Computed values

At the rev-vdW-DF2 on r²SCAN+rVV10 geometries level, one NO molecule in SiO2 (amorphous, low density) (most favorable site in one cell, center to nearest glass atom 3.03 Å before insertion, shortest contact after insertion 2.90 Å for N–O) (remark: not checked against measurements; the glass is a bond-switching model; the search can miss sites where the gas takes an electron or reacts) shows a solution energy (from the free gas, negative if bound) of -0.24 eV.
According to DFT-r2SCAN, interstitial Fe in Ta2C in P-3m1 (remark: not checked against measurements) has a solution energy (against bulk Fe) of 4.57 eV.